DFT results

Calculations on the PtP2 (100)/tetragonal PbTiO3 (100) interface with r²SCAN+rVV10 with HSE06 band edges yield a VBO (PtP2 relative to PbTiO3) of 1.66 eV and a CBO (PtP2 relative to PbTiO3) of 0.558 eV.
With r²SCAN+rVV10 with HSE06 band edges, we obtain for the InI (010)/trigonal SiO2 (01-11) interface a VBO (InI relative to SiO2) of 4.20 eV and a CBO (InI relative to SiO2) of -2.25 eV.
In the lab, the interface of GaN with ZnO shows a valence band offset of 0.8 eV (GaN's edge is the higher) and a conduction band offset of 0.8 eV (GaN's edge is the higher, film, ZnO grown by plasma-enhanced MBE, XPS/UPS). Calculations on the ZnO (0001)B/cubic GaN (111)A interface with r²SCAN+rVV10 with HSE06 band edges yield a VBO (ZnO relative to GaN) of -0.287 eV and a CBO (ZnO relative to GaN) of -0.769 eV.
With r²SCAN+rVV10 with HSE06 band edges, we obtain for the InGaAs2 (100) [zincblende (110)]/PbTe (100) interface a VBO (InGaAs2 relative to PbTe) of 0.0132 eV and a CBO (InGaAs2 relative to PbTe) of 0.187 eV.
With r²SCAN+rVV10 with HSE06 band edges, we obtain for I-4 ZnGa2S4(100) on R-3m CdCN2(01-12) a VBO (ZnGa2S4 relative to CdCN2) of -2.25 eV and a CBO (ZnGa2S4 relative to CdCN2) of -2.27 eV.
Calculations on the InGaN2 (100) [wurtzite (11-20)]/Ge (110) interface, lattice match 2 with r²SCAN+rVV10 with HSE06 band edges yield a VBO (InGaN2 relative to Ge) of -1.56 eV and a CBO (InGaN2 relative to Ge) of -0.637 eV.
Calculations on the BaSnO3 (110)/Ge (110) interface, lattice match 2 with r²SCAN+rVV10 with HSE06 band edges yield a VBO (BaSnO3 relative to Ge) of -3.08 eV and a CBO (BaSnO3 relative to Ge) of -1.17 eV.
With r²SCAN+rVV10 with HSE06 band edges, we obtain for the Li2CeP2 (10-11)/In4Se3 (100) interface a VBO (Li2CeP2 relative to In4Se3) of -0.415 eV and a CBO (Li2CeP2 relative to In4Se3) of 0.397 eV.